First-principles data

When Cu4O(AsO4)2 in P-1 is calculated with r2SCAN+U, the nearest neighbours (As–O) is 1.67 Å and the nearest neighbours (Cu–O) is 1.91 Å.